DFT results

1. (2×1)-reconstructed Si(100) surface with one Si–OH and one Si–H per dimer, all Si–OH on the same side of the row, Br atom (bonded to Ti; one of 4 alike) of intact adsorbed TiBr4, 0.85 nm⁻² coverage: r2SCAN ΔSCF on r2SCAN+rVV10 geometries (remark: its lab check passed, but had no case like this; the surface is metastable, as it has a lower form; less sure, as electrons probably drifted into a level that the hole pulls down) Br 3d5/2 core ionization energy (relative to the vacuum level of the surface with no adsorbate, calibrated using one experimental peak) 73.77 eV
2. bare TiN(100), Br atom (in Br3Si; bonded to Si, and to Ti of the surface; one of 2 alike) of reacted SiBr4 (split into Br3Si (on Ti) and Br (on Ti)), coverage 0.86 per nm²: r2SCAN ΔSCF on r2SCAN+rVV10 geometries (remark: its lab check passed, but had no case like this; other products may be lower) Br 3d5/2 core-level binding energy relative to EF (calibrated against one experimental peak) 69.92 eV